Simulation summary

Task: estimate the HSE06 result for CrSI in Pmmn.
Answer: calculated band gap 1.4 eV

Task: estimate the r2SCAN+rVV10 result for Zn2NH2F3 in Cm.
Answer: formation energy -1.6 eV/atom

Q: What does PBEsol give for VO2F in Cc?
A: The volume is 13 Å³/atom.

Task: estimate the r2SCAN result for Cu2P2SeS in P21.
Answer: volume 18 Å³/atom

Q: What does r2SCAN give for Ga2AsSeBr in Pmn21?
A: The electron effective mass is 0.20 m_e.

Task: estimate the r2SCAN, of the electrons alone, at long wavelengths result for In2Mg3N4 in P-3m1.
Answer: refractive index 2.646 and birefringence 0.120

Task: estimate the r2SCAN result for β-cristobalite SiO2 in I-42d.
Answer: electronic permittivity by r2SCAN 2.13
As measured, SiO2 (amorphous) has an electronic permittivity of 2.13 (293 K, square of refractive index).

Q: What does r2SCAN give for AlTa in P4/mmm?
A: The magnetic moment is 0.0 μB/atom.